* negatively charged NV center in diamond with back-site silicon, a strain of (+0.1%, +0.1%, 0%) and isotopic abundances of 0.5% ¹³C and 10% ²⁹Si: PBE (216 sites) and PyCCE contact hyperfine parameter a for ¹³C on site C1 129 MHz, nuclear-spin memory qubits per defect center 0.268, Ramsey coherence time T2* 3.81 µs, spin-echo coherence time 1.93 ms